Calculated properties

## cubic Sc2O3 (Ia-3), F on O's site next to a vacancy of Sc, charge -2, on the Sc site with 6 O at 2.12 Å, atom: F with 3 Sc at 2.11 to 2.24 Å and 2 O at 2.63 to 2.65 Å, part of the defect
HSE06 ΔSCF on r2SCAN geometries results
remark: such values missed their lab check, which had only other elements
F 1s BE shift referenced to the fluorine-on-oxygen defect with charge +1: -1.42 eV

## hydroxylated anatase TiO$_2$ (001) facet with 4.7 singly coordinated OH groups per nm², F atom (bonded to Ti of the surface; one of 2 alike) of reacted XeF2 (split into Xe (with no bond to the surface) and 2 × F (on Ti)), adsorbate coverage of 0.78 per nm²
HSE06 ΔSCF on r2SCAN+rVV10 geometries results
remark: not checked against measurements; the real surface's full reconstruction is left out; other products may be lower
F 1s BE shift (reference: F attached to Xe in XeF$_2$ vapor): -1.80 eV

## bare Al(111), F atom (bonded to C; one of 2 alike) of intact adsorbed CF2, coverage 0.91 per nm²
RPBE ΔSCF on r2SCAN+rVV10 geometries results
remark: not checked against measurements; at best metastable, as a reacted form is lower
F 1s BE shift (after adding the work function of the surface without adsorbates, reference: F attached to C in CF$_2$ vapor): -5.75 eV

## Ge(100)-(2×1), with one OH and one H on each dimer, and every OH on the same side of the row, F atom (in F5W; bonded to W) of the adsorbed product of the step O-H* + WF6 → O-WF5* + HF, coverage 0.78 per nm²
PBEsol ΔSCF on r2SCAN+rVV10 geometries results
remark: not checked against measurements; the product may have lower forms; less sure, as electrons probably drifted into a level that the hole pulls down
F 1s BE shift (reference: F attached to W in WF$_6$ vapor): -3.81 eV

## bare monoclinic-phase HfO$_2$ (-111) substrate, F atom (bonded to Si, and to Hf of the surface; F-Si 1.80 Å, F-surface Hf 2.19 Å) of intact adsorbed SiF4, adsorbate coverage of 0.76 per nm²
HSE06 ΔSCF on r2SCAN+rVV10 geometries results
remark: not checked against measurements; at best metastable, as a reacted form is lower
F 1s BE shift (reference: F attached to Si in SiF$_4$ vapor): -3.79 eV

## Ta(110) (clean surface), F atom (bonded to 3 Ta of the surface; one of 2 alike) of reacted MoF6 (split into F4Mo (on Ta) and 2 × F (on Ta)), adsorbate coverage of 0.81 per nm²
r2SCAN ΔSCF on r2SCAN+rVV10 geometries results
remark: not checked against measurements; other products may be lower
F 1s BE shift (after adding the work function of the surface without adsorbates, reference: F attached to Mo in MoF$_6$ vapor): -2.97 eV
F 1s BE shift, initial-state part (adsorbate-free surface WF added, reference: F bonded to Mo in gas-phase MoF$_6$): -0.25 eV
electronic relaxation part of the work-function-corrected fluorine 1s XPS shift vs. F attached to Mo in MoF$_6$ vapour (Φ of the adsorbate-free surface added): -2.72 eV

## hydroxylated MgO(111), with 13.1 bridging OH per nm², F atom (bonded to C; accepting an H bond from O; one of 2 alike) of intact adsorbed CF2, coverage 1.09 per nm²
HSE06 ΔSCF on r2SCAN+rVV10 geometries results
remark: not checked against measurements; at best metastable, as a reacted form is lower
F 1s BE shift (reference: F attached to C in CF$_2$ vapor): -6.65 eV

## 4H-carborundum, Mg-for-Si substitution paired with F at an interstitial site, 4H polytype, charge -1, on the Si site with 4 C at 1.88 to 1.89 Å, atom: F with 1 C at 1.44 Å and 1 Mg at 1.77 Å, part of the defect
HSE06 ΔSCF on r2SCAN geometries results
remark: such values missed their lab check, which had only other elements
F 1s BE shift referenced to the fluorine-on-carbon defect with charge +1: -1.34 eV

## α-cristobalite SiO$_2$(101) slab with 4.9 Si-bound CH$_3$ per nm² of surface, F atom (in C4F6; bonded to C; F-C 1.37 Å; one of 3 alike) of reacted hexafluorobutadiene (turned into C5H3F6 (with CH3 from the slab, on Si)), adsorbate coverage of 0.61 per nm²
PBEsol ΔSCF on r2SCAN+rVV10 geometries results
remark: not checked against measurements; other products may be lower
F 1s chemical shift referenced to gas-phase C$_4$F$_6$, mean of 6 F bonded to C: -2.39 eV

## sapphire (aluminium oxide), Ca-for-Al substitution paired with a F-for-O substitution, charge -2, atom: F with 2 Al at 1.79 to 2.02 Å, 1 Ca at 2.18 Å and 4 O at 2.19 to 2.33 Å, part of the defect
r2SCAN ΔSCF results
remark: such values missed their lab check, which had only other elements
F 1s BE shift referenced to the fluorine-on-oxygen defect with charge +1: -4.31 eV
initial-state F 1s binding-energy shift with respect to the F_O defect with charge +1: -4.24 eV
final-state contribution to the F 1s core-level shift relative to F on the O site in charge state +1: -0.07 eV

## wurtzite gallium(III) nitride (P6$_3$mc, no. 186), F-for-N substitution paired with a S-for-N substitution, charge +1, atom: F with 3 Ga at 1.92 to 2.41 Å, part of the defect
r2SCAN ΔSCF results
remark: such values missed their lab check, which had only other elements
F 1s BE shift referenced to the fluorine-on-nitrogen defect with charge +2: -1.38 eV
initial-state F 1s binding-energy shift with respect to the F_N defect with charge +2: -1.70 eV
final-state contribution to the F 1s core-level shift relative to F on the N site in charge state +2: 0.32 eV

## clean (0001) surface of β-Si$_3$N$_4$, F atom (bonded to C; F-C 1.33 Å; one of 6 alike) of intact adsorbed octafluorocyclobutane, adsorbate coverage of 0.67 per nm²
PBEsol ΔSCF on r2SCAN+rVV10 geometries results
remark: not checked against measurements; the surface is metastable, as it has a lower form; at best metastable, as a reacted form is lower; less sure, as electrons probably drifted into a level that the hole pulls down
F 1s BE shift (reference: F attached to C in C$_4$F$_8$ vapor): -0.16 eV

## gaseous chlorine trifluoride (ClF3), F atom (bonded to Cl; F-Cl 1.71 Å; one of 2 alike), isolated, in vacuum
CCSD(T) with a fixed core hole on r2SCAN+rVV10 geometries results
F 1s BE shift (reference: F attached to H in HF vapor): -2.19 eV

## bare Ti(0001), F atom (bonded to 3 Ti of the surface; one of 2 alike) of reacted hexafluoroacetylacetone (enol) (split into C5HF4O2 (on Ti), 2 × F (on Ti) and H (on Ti)), coverage 0.84 per nm²
PBEsol ΔSCF on r2SCAN+rVV10 geometries results
remark: not checked against measurements; other products may be lower
core-level F 1s binding-energy shift (relative to F bonded to C in gaseous Hhfac, a mean over 6 such atoms, after adding the adsorbate-free surface's work function): -4.10 eV

## bare monoclinic ZrO2(-111), F atom (bonded to N; one of 3 alike) of intact adsorbed NF3, coverage 0.75 per nm²
PBEsol ΔSCF on r2SCAN+rVV10 geometries results
remark: not checked against measurements; at best metastable, as a reacted form is lower; less sure, as electrons probably drifted into a level that the hole pulls down
F 1s BE shift (reference: F attached to N in NF$_3$ vapor): -1.06 eV

## Ru(0001) fully covered with fcc-site H, F atom (bonded to C; one of 2 alike) of intact adsorbed CF2, adsorbate coverage of 0.99 per nm²
PBEsol ΔSCF on r2SCAN+rVV10 geometries results
remark: not checked against measurements; at best metastable, as a reacted form is lower; a bond of the surface opens
F 1s BE shift (after adding the work function of the surface without adsorbates, reference: F attached to C in CF$_2$ vapor): -4.66 eV

## zinc-blende Si$_{0.5}$Ge$_{0.5}$ (F-43m, no. 216), Sb-for-Si substitution paired with F at an interstitial site, an ordered alloy, charge 0, atom: F with 1 Si at 1.85 Å, part of the defect
HSE06 ΔSCF on r2SCAN geometries results
remark: such values missed their lab check, which had only other elements; one k-point can split like atoms by about 0.3 eV
F 1s binding energy minus that of interstitial fluorine in charge state -1: 0.36 eV

## AlN(0001), with OH on three in four of the top Al atoms and H2O on the rest, F atom (no bond to the surface; accepting 3 H bonds from O) of reacted HF (split into F (with no bond to the surface) and H (on O)), coverage 1.00 per nm²
HSE06 ΔSCF on r2SCAN+rVV10 geometries results
remark: not checked against measurements; the slab has an unscreened polarization field; the surface is metastable, as it has a lower form; other products may be lower
F 1s BE shift (reference: F attached to H in HF vapor): -5.19 eV

## pristine In$_{0.5}$Ga$_{0.5}$As (110) facet, F atom (bonded to Ga of the surface) of reacted ClF3 (split into Cl (on As and In), F (on Ga), F (on In) and F (on Ga and In)), adsorbate coverage of 0.69 per nm²
HSE06 ΔSCF on r2SCAN+rVV10 geometries results
remark: not checked against measurements; the alloy is an ordered stand-in; other products may be lower
F 1s chemical shift referenced to gas-phase ClF$_3$, mean of 3 F bonded to Cl: -4.79 eV

## bare cubic TaN(100), distorted, F atom (in CF2; bonded to C; one of 2 alike) of reacted CF3 (split into CF2 (on Ta) and F (on Ta)), coverage 0.65 per nm²
PBEsol ΔSCF on r2SCAN+rVV10 geometries results
remark: not checked against measurements; the thin slab distorts; the surface is metastable, as it has a lower form; the slab is probably too thin, so it may be 0.4 eV off; other products may be lower
F 1s BE shift (after adding the work function of the surface without adsorbates, reference: F attached to H in HF vapor): -5.40 eV

## hafnium orthosilicate (I4$_1$/amd, no. 141), F-for-O substitution paired with antisite Si on the Hf sublattice, charge -1, atom: F with 1 Si at 1.62 Å and 1 Hf at 2.36 Å, part of the defect
HSE06 ΔSCF on r2SCAN geometries results
remark: such values missed their lab check, which had only other elements
F 1s BE shift referenced to the fluorine-on-oxygen defect with charge +1: -1.72 eV

## hydroxylated wurtzite ZnO(10-10), with 3.0 terminal OH, 3.0 bridging OH and 3.0 H2O per nm², F atom (in C5HF6O2; bonded to C; one of 6 alike) of reacted hexafluoroacetylacetone (enol) (split into C5HF6O2 (on Zn) and H (on O)), coverage 0.75 per nm²
HSE06 ΔSCF on r2SCAN+rVV10 geometries results
remark: not checked against measurements; other products may be lower
core-level F 1s binding-energy shift relative to F bonded to C in gaseous Hhfac, a mean over 6 such atoms: -1.29 eV

## bare TiN(100), F atom (bonded to Ti of the surface) of reacted CF (split into C (on N and Ti) and F (on Ti)), coverage 0.86 per nm²
PBEsol ΔSCF on r2SCAN+rVV10 geometries results
remark: not checked against measurements; other products may be lower
F 1s BE shift (after adding the work function of the surface without adsorbates, reference: F attached to H in HF vapor): -7.49 eV

## beta-gallia, F-for-O substitution paired with a Ge-for-Ga substitution, charge 0, on the O site with 3 Ga at 1.84 to 1.94 Å and the Ga site with 4 O at 1.84 to 1.87 Å, atom: F with 2 Ga at 1.84 to 1.93 Å and 1 O at 2.38 Å, part of the defect
r2SCAN ΔSCF results
remark: such values missed their lab check, which had only other elements
F 1s BE shift referenced to the fluorine-on-oxygen defect with charge +1: -1.33 eV
initial-state F 1s binding-energy shift with respect to the F_O defect with charge +1: -1.35 eV
final-state contribution to the F 1s core-level shift relative to F on the O site in charge state +1: 0.02 eV

## gaseous difluorocarbene (CF2), F atom (bonded to C; one of 2 alike), isolated, in vacuum
CCSD(T) with a fixed core hole on r2SCAN+rVV10 geometries results
F 1s BE shift (reference: F attached to H in HF vapor): 1.13 eV

## Si(100)-2×1 surface saturated with H–Si–Si–OH dimers, all oriented the same way within a row, F atom (in C4F5; bonded to C; F-C 1.32 Å; one of 4 alike) of reacted hexafluorobutadiene (split into C4F5 (on Si) and F (on Si)), adsorbate coverage of 0.85 per nm²
HSE06 ΔSCF on r2SCAN+rVV10 geometries results
remark: not checked against measurements; the surface is metastable, as it has a lower form; other products may be lower
gas-phase-referenced F 1s CLS (C$_4$F$_6$, F bonded to C, F–C 1.31 Å): -1.85 eV

## clean CoSi$_2$(111) with the surface stacking sequence Si/Co/Si, F atom (bonded to Si of the surface; one of 3 alike) of reacted SF4 (split into FS (on Co and Si) and 3 × F (on Si)), adsorbate coverage of 0.91 per nm²
RPBE ΔSCF on r2SCAN+rVV10 geometries results
remark: not checked against measurements; other products may be lower
ΔE$_B$(F 1s) + Φ(adsorbate-free surface), relative to the average over 4 F bonded to S in gaseous SF$_4$: -3.84 eV